First-principles data

orthorhombic Pt2B (#70), neutral H interstitial, boron-rich, 24 atoms/cell; r2SCAN-L (remark: doubtful: it includes the strain energy of another functional's geometry); E_f: 0.62 eV
trigonal AuAg8In3 (#156), neutral Au on the Ag site (site 7 of 8), 48-atom simulation cell, with respect to the elemental phases; SevenNet-0 (machine-learned potential); E_f: -0.22 eV
triclinic barium bismuth oxyborate (#2), neutral vacant B site, 28-atom simulation cell, with respect to the elemental phases; r2SCAN meta-GGA; E_f: 9.52 eV
hexagonal Hf3Rh3Ni2B (#189), neutral vacant Ni site, 27-atom simulation cell, with respect to the elemental phases; DFT (PBEsol); E_f: 1.69 eV
trigonal Ga8As7Sb (#156), neutral vacant As site (site 5 of 7), 48-atom simulation cell, with respect to the elemental phases; r2SCAN meta-GGA (remark: doubtful); E_f: 3.53 eV
In3GaAs3Sb (R3m), neutral Ga vacancy, 32-atom cell, from the pure elements; MS-PBEl (remark: doubtful: it includes the strain energy of another functional's geometry); E_f: 2.38 eV
hexagonal YPd2Al3 (#191), neutral Pd on the Al site, 54-atom simulation cell, with respect to the elemental phases; DFT (PBEsol) (remark: doubtful); E_f: 0.06 eV
SrAu4As2 (P42/mnm), neutral Au-on-As antisite, 28-atom cell, from the pure elements; GAM (remark: doubtful: it includes the strain energy of another functional's geometry); E_f: 0.03 eV
monoclinic HfTa3N6 (#11), neutral vacant Ta site (site 3 of 3), 40-atom simulation cell, with respect to the elemental phases; HSE06 hybrid DFT (remark: doubtful: it includes the strain energy of another functional's geometry); E_f: 7.12 eV
Sr4Mg3Al (P4/mmm), neutral Al interstitial, 32-atom cell, from the pure elements; MS-B86bl (remark: doubtful: it includes the strain energy of another functional's geometry); E_f: 1.06 eV
tetragonal In2GaAsSb2 (#115), neutral Ga on the In site (site 1 of 2), 24-atom simulation cell, with respect to the elemental phases; r2SCAN meta-GGA; E_f: 0.06 eV
monoclinic Ga2AlP3 (#8), neutral vacant P site (site 4 of 6), 36-atom simulation cell, with respect to the elemental phases; SOGGA (remark: doubtful: it includes the strain energy of another functional's geometry); E_f: 3.75 eV
SnGe6Si9 (Pm), neutral Sn-on-Si antisite (site 2 of 9), 32-atom cell, from the pure elements; HSE06 hybrid DFT (remark: doubtful: it includes the strain energy of another functional's geometry); E_f: 0.54 eV
monoclinic aluminum niobate (#13), neutral vacant Al site, 48-atom simulation cell, with respect to the elemental phases; DFT-LDA (remark: doubtful: it includes the strain energy of another functional's geometry); E_f: 13.40 eV
InGa6AlN8 (F-43m), neutral N interstitial, 32-atom cell, from the pure elements; SevenNet-0+D3(BJ) (machine-learned potential); E_f: 2.78 eV
trigonal SrRh2P2 (#154), neutral vacant Rh site (site 1 of 2), 30-atom simulation cell, with respect to the elemental phases; r2SCAN meta-GGA; E_f: 2.87 eV